Computed values

When the (11-20) surface of FrRhF6 (space group R-3) (4.0 Å film) is calculated with HSE06, the ionization potential is 8.83 eV.
We ran r2SCAN on Mg5Au6Ga (space group C2/m) and found that its lattice constant a is 7.926 Å, its lattice constant b is 13.91 Å and its lattice constant c is 4.628 Å.
When Sn at the Al position in Al2C (space group P-3m1) (1 in 18) is calculated with HISS, the density of states within about 0.4 eV of the Fermi level is 0.081 states/eV per atom.
When Ir5Pt (space group P4/mmm) is calculated with MS-PBEl, the density of states within about 0.2 eV of the Fermi level is 0.991 states/eV per atom.
When a neutral Sr self-interstitial in Sr3Pd4Sb4 (space group Immm) (33-atom cell, from the pure elements) is calculated with r2SCAN, the defect formation energy is 1.17 eV.
We ran r2SCAN on a (11-20)-oriented surface of NaGdSe2 (space group R-3m) (4.1 Å film) and found that its ionization potential is 5.62 eV.
We ran r²SCAN+D3(BJ) on I at the S position (site 2 of 3) in As2S5 (space group C2/c) (1 in 20) and found that its substitution energy is 0.33 eV.
We ran PET-OMat-S (machine-learned potential) on a (110)-oriented surface of NbRuRhAl (space group P4mm) (4.2 Å film) and found that its surface energy is 1.97 J/m².
We ran GAM on the (001) surface of Mn3IrSi (space group P213) (12.5 Å film) and found that its net moment is 2.07 μB per atom.
When a (100)-oriented surface of CaZn2GaSi (space group I-4m2) (8.0 Å film) is calculated with r2SCAN, the work function is 4.02 eV.
We ran PBEsol+SOC on LiHoSe2 (space group R-3m) and found that its net moment is 0.95 μB per atom.
When a neutral In antisite on the Ga site (site 2 of 3) in ordered Sc0.25In0.375Ga0.375N (space group Cm) (32-atom cell) is calculated with LDA, the computed widest gap near the Fermi level is 1.137 eV and the computed gap between filled and empty levels is 1.137 eV.
When a neutral Ti self-interstitial in ordered Hf0.2Ti0.8Se1.6Te0.4 (space group P-3m1) (45-atom cell) is calculated with r²SCAN+D3(BJ), the largest shift of a host atom is 0.072 Å.
When a (110)-oriented surface of Pt2Ni3 (space group I4/mmm) (5.7 Å film) is calculated with r²SCAN+rVV10 (remark: doubtful: it includes the strain energy of another functional's geometry), the surface energy is 2.55 J/m².
We ran HSE06 on ordered CdSe0.875Te0.125 (space group Pm) and found that its lattice constant a is 7.151 Å, its lattice constant b is 8.770 Å and its lattice constant c is 7.589 Å.
We ran r2SCAN on Y5CN4 (space group R-3m) and found that its energy of formation is -1.60 eV per atom.